ωB97M-V/SMD//B3LYP-D4 with no outer waters run on [Cu(NH3)2(H2O)4]³⁺(aq), octahedral, S = 1 finished: IAO net charge q(Cu) = 1.70 e, mean q_IAO per NH₃ ligand = 0.35 e, mean IAO charge of the aqua ligands = 0.15 e, charge of the most positive hydrogen atom in the intrinsic atomic orbital basis = 0.454 e, Cu spin population = 1.02